Formula	Symmetry	Method	Remark	Formation energy from the elements [eV per atom]
NaRuS2	P-3m1, No. 164	revTPSS	-	-0.57
TaNiCo4	F-43m	BLYP	doubtful: it includes the strain energy of another functional's geometry	-0.04